Simulation summary

Compound & Symmetry & System & Method & Remark & Calculated smallest direct gap [eV] \\
\hline
Al2SbBi(110) surface & I-42d, #122 & 17.7 Å thick film & LDA & doubtful: the result may owe much to the strain of another method's geometry & 0.848 \\